Calculated properties

C6N6O3 (P2_1, No. 4) by BEEF-vdW => calculated lowest direct band-gap energy E_dir 2.725 eV